Simulation summary

Formula  Symmetry  System  Theory  Remark  Result
In2O3 in the amorphous state  -  O atom (bonded to 4 In; 3.89 Å from the defect) at interstitial H (charge +1; as a hydroxyl; nearest metals In at 2.6 Å, In at 2.6 Å, In at 2.6 Å, In at 2.7 Å and In at 2.8 Å)  DFT (r2SCAN)  such values missed their lab check; a learned potential made the glass  ¹⁷O quadrupolar coupling constant C_Q 2.04 MHz; EFG asymmetry parameter η 0.83
HfZrO4  Pc  Y on Zr's site, polar orthorhombic phase, Hf and Zr in alternate (001) planes, charge +1, spin 1, about C1 symmetry, nucleus: O with 2 Hf at 2.11 to 2.15 Å, 1 O at 2.34 Å and 1 Y at 2.39 Å, 2.95 Å from the atom with the most spin  r²SCAN on HSE06 geometries  a lower, rearranged state exists  ¹⁷O quadrupole coupling constant -8.93 MHz; Voronoi spin population of the atom 0.547 electrons
elementary step Ta(CH3)3Cl2* → Ta(CH2)(CH3)2Cl2* + H* on the Si termination of TaSi2(10-12) at 17.7 nm⁻² Ta precoverage  -  1.53 nm² cell  r²SCAN+rVV10//rev-vdW-DF2  the same calculation in rev-vdW-DF2 missed its lab check on clean surfaces' barriers; the surface itself rearranges; it may split as it lands; the layer has a lower arrangement that the search missed  activation energy from the adsorbed reactant 0.63 eV
antipolar Pbca-HfO2 with 6.25% of the host cations replaced by barium and 3.12% of the oxygen sites left vacant to compensate  -  clamped to the polar phase's (001) plane at +2% biaxial strain, in its own lowest orientation, one quasi-random Hf30Ba2O62 cell  DFT (LDA)  not checked against measurements  min(apc, bpc, cpc) 4.888 Å; intermediate pseudocubic lattice parameter 5.072 Å; longest pseudocubic axis 5.330 Å
aqueous cleavage of the Si-H bond of SiH2(NH2)-H (a cluster model of hydrogen-rich nitride or polysilazane) by F⁻  -  3 further explicit waters, etchant at 1 mol/L, associative path  ωB97M-V/SMD//B3LYP-D4  this method missed its lab check  electronic energy change on forming the reactant complex from the isolated reactants -21.2 kJ/mol; relative electronic energy of TS1 (Si–F bond forming, separated reactants = 0) -20.4 kJ/mol; electronic energy of INT1 (adduct) relative to the isolated reactants -29.1 kJ/mol; relative electronic energy of TS2 (H transfer, separated reactants as zero) -10.1 kJ/mol; E_elec rel. to isolated reactants (2nd intermediate, adduct) -32.4 kJ/mol; Eel(TS3, Si–O forming) − Eel(separated reactants) -9.4 kJ/mol
amorphous In-Ga oxide (In:Ga = 1:2)  -  random atom, defect-free  LAK ΔSCF on r²SCAN geometries  not checked against measurements; a learned potential made the glass  O 1s core-level binding energy shift relative to the O average in the defect-free film, averaged over the 8 sites bonded to 2 In and 2 Ga 0.02 eV; O 1s core-level binding energy shift relative to the O average in the defect-free film, averaged over the 4 sites bonded to 3 In and 1 Ga -0.17 eV; O 1s core-level binding energy shift relative to the O average in the defect-free film, averaged over the 21 sites bonded to 1 In and 2 Ga -0.06 eV
silicon dangling bond backed by one germanium, one oxygen and one silicon atom near the interface of HfO2/SiO2 on Si0.75Ge0.25(001) strained to the silicon lattice  -  0.6 Å into the Si0.75Ge0.25 from interface 1, the upper (001) face of Si0.75Ge0.25 against SiO2, total charge -1, reaction: Si-H → bare Si + H in a nearby bond  HISS  one path at one site in one model; the bonds that change differ from those named; the same calculation in HSE06 missed its lab check  energy of the transition state relative to the neutral passivated site alone and an electron at the conduction edge of Si0.75Ge0.25 2.80 eV; energy of the final state relative to the neutral passivated site alone and an electron at the conduction edge of Si0.75Ge0.25 2.19 eV
MgZnO2  Pmc2_1, #26  interstitial Pd atom, an ordered alloy  hybrid DFT (HSE06)  a lower state may be missing; this method missed its lab check on levels  ZPL energy for hole capture by the 0 charge state 2.17 eV; relaxation energy E_rel (hole capture, initial charge 0) 1.21 eV; PL peak position for radiative hole capture by the 0 charge state 0.97 eV; PL FWHM (300 K, hole capture, initial charge 0) 0.65 eV
near-interfacial V_O defect with one N atom added, a-SiO2 on a-InGaZnO4  -  1.2 Å into the amorphous InGaZnO4 from interface 2  hybrid DFT (HSE06)  one site in one model  spin-only total magnetic moment of the supercell, charge state +5 0.00 μB; shortest interatomic distance from the N atom to a bonded neighbour, O, charge state +5 1.190 Å; IAO atomic charge of N for the defect in charge state +5 0.35 e
F-43m AlSb host with carbon incorporated at 1.56% of the antimony lattice positions (2.7×10²⁰ cm⁻³)  -  periodic array of neutral dopants, at the undoped r2SCAN+rVV10 lattice, no spin-orbit coupling  DFT (r2SCAN)  the same calculation in HSE06 missed its lab check  hole optical mass from rigid-band filling of the pure host to the same carrier concentration 0.400 m₀; unscreened plasma energy of the undoped host in the rigid-band approximation at the same hole concentration 0.960 eV
amorphous oxide with a metal composition of In:Ga:Zn = 10:1:1  -  O atom (bonded to 3 In; 3.05 Å from the defect) at interstitial H (charge +1; as a hydroxyl; nearest metals Zn at 2.5 Å, In at 2.8 Å, In at 2.9 Å, In at 3.0 Å and In at 3.0 Å)  DFT (r2SCAN)  such values missed their lab check; a learned potential made the glass; the structure isn't a minimum in HSE06; includes a lasting rearrangement of the glass  ¹⁷O quadrupolar coupling constant C_Q 3.50 MHz; EFG asymmetry parameter η 0.38
clean anatase-TiO2(101) slab  -  C atom (bonded to 3 H and Al, and to Ti of the surface) of intact adsorbed AlMe3, coverage 0.86 per nm²  HSE06 ΔSCF on r²SCAN+rVV10 geometries  not checked against measurements  shift in C 1s binding energy from that of C bonded to 3 H and Al in gaseous trimethylaluminum (TMA) -0.78 eV
InP  -  O incorporated on the P sublattice complexed with Si incorporated on the In sublattice, charge +1, spin 1/2, about Cs symmetry, nucleus: In with 4 P at 2.55 to 2.58 Å, 4.17 Å from the atom with the most spin, mean of 2 alike  PBEsol on HSE06 geometries  this charge is never the stable one  Voronoi spin population of the atom 0.008 electrons
GaN(0001) with three NH2 and one NH3 per four outermost Ga atoms, one on each  -  F atom (in C5HF6O2, which has no bond to the surface; bonded to C; one of 6 alike) of reacted hexafluoroacetylacetone (enol) (split into C5HF6O2 (with no bond to the surface) and H (on N)), coverage 0.95 per nm²  HSE06 ΔSCF on r²SCAN+rVV10 geometries  not checked against measurements; the slab has an unscreened polarization field; other products may be lower  F 1s binding energy shift with respect to F bonded to C in Hhfac vapor, average of 6 like atoms -2.40 eV
gaseous trimethylborane (BMe3)  -  C atom (bonded to 3 H and B; one of 3 alike), isolated molecule  all-electron r²SCAN ΔSCF on r²SCAN+rVV10 geometries  -  C 1s binding energy shift relative to C bonded to 4 H in gas-phase CH4 -0.96 eV
an O vacancy near the interface of GeO2 on Ge(110)  -  0.3 Å into the amorphous GeO2 from interface 1, at a site bonded to 2 Ge, Fermi level at the VBM of Ge, against O2 molecules  hybrid DFT (HSE06)  one site in one model; the carrier is trapped on other atoms nearby; not checked against measurements  ΔEf, charge state -1 4.88 eV
amorphous In-Ga-Zn oxide (In:Ga:Zn = 2:1:3)  -  Zn atom (bonded to 4 O at 1.92 to 2.04 Å), defect-free, quenched sample 7  r²SCAN with semicore states  such values missed their lab check; a learned potential made the glass  C_Q (e²qQ/h) of ⁶⁷Zn 20.0 MHz
hydroxylated monoclinic HfO2(-111), with 2.3 terminal OH and 2.3 bridging OH per nm²  -  adsorbed product of the step O-Ta(NtBu)(NEt2)2* + H2O → O-Ta(NtBu)(NEt2)(OH)* + HNEt2 (earlier: Ta(NtBu)(NEt2)3 binds at O-H and loses NEt2 as HNEt2), coverage 0.76 per nm²  r²SCAN on r²SCAN+rVV10 geometries  the product may have lower forms  ΔE_vac relative to the adsorbate-free surface -0.81 eV
amorphous Ga2O3  -  O atom (bonded to 3 Ga; 3.50 Å from the defect) at an O vacancy with one H 3.0 Å away (charge -1; as H on metal; the missing O was bonded to 3 Ga; the metals nearest to the vacant site are Ga at 1.0 Å, Ga at 1.8 Å, Ga at 2.5 Å, Ga at 3.0 Å and Ga at 3.2 Å)  DFT (r2SCAN)  not checked against measurements; a learned potential made the glass; metals trap two of the electrons; includes a lasting rearrangement of the glass; without the cell's charged background, about 0.2 eV higher per unit of positive charge; with the core hole its sign may differ  initial-state oxygen 1s core-electron binding energy minus its mean value in the film without defects 0.08 eV; initial-state O 1s core-level binding energy shift relative to the same atom in the defect-free structure -0.06 eV
amorphous InGaZnO4 with 6.9 OH per nm²  -  band of the Ga-O stretch of O bonded to Ga and Si (mixed with the antisymmetric Si-Cl stretch of Cl bonded to Si; one mode per cell) at the reacting site before the step O-Si(SiCl3)Cl2* + H2O → O-Si(SiCl3)Cl(OH)* + HCl (earlier: Si2Cl6 binds at O-H and loses Cl as HCl; SiCl3 = trichlorosilyl), 1.2 nm² cell  rev-vdW-DF2  one small patch, and a learned potential made the glass  bond length averaged over the stretching bonds 1.830 Å
F interstitial near the amorphous Al2O3/amorphous InGaZn4O7 interface  -  7.0 Å into the amorphous InGaZn4O7 from interface 1, bonded to 1 In + 1 Zn at charge +1, bonded to 1 In + 1 Zn at charge -1  TASK  one site in one model; a metastable level in HSE06; the glass itself may hold the carrier; involves a charge at which the stack's own anions bond to each other; the same calculation in HSE06 missed its lab check  defect level (+1/0) above EV of a-InGaZn4O7 0.20 eV
bare (10-10) surface of wurtzite ZnO  -  etch step (*Cl)2(*O)2(*OH)Zn → the surface without it + ZnCl2(g) (ZnCl2 leaving; once the site has reacted with 2 HCl), 1.34 nm² cell  r²SCAN+rVV10  -  calculated pre-reaction bandgap of the thin slab with surface states 1.27 eV; calculated post-step slab gap (thin slab, incl. surface states, free of gaseous products) 1.22 eV
a single Co adatom on Ru(10-10)  -  -  r²SCAN+rVV10  this method missed its lab check on barriers; the slab's magnetism may be an artefact  hopping diffusion barrier along the second easiest direction 1.056 eV
amorphous oxide with a metal composition of In:Ga:Zn = 2:3:1  -  Zn atom (bonded to 4 O; 2.80 Å from the defect) at an O vacancy holding two H (charge +2; as one H on metal and a hydroxyl; the missing O was bonded to 1 In, 2 Ga and 1 Zn; nearest metals Ga at 1.8 Å, Ga at 2.3 Å, In at 2.4 Å, Zn at 2.8 Å and Ga at 3.4 Å)  LAK on r²SCAN geometries  such values missed their lab check; a learned potential made the glass  C_Q (e²qQ/h) of ⁶⁷Zn 37.9 MHz